When orthorhombic PbSi4C2Ge3 in Imm2 is calculated with r²SCAN, the formation energy is 0.3 eV per atom.